Calculated properties

Q: What does DFT-PBE give for Al2TaZr in P4/mmm?
A: The volume is 18.0 Å³ per atom.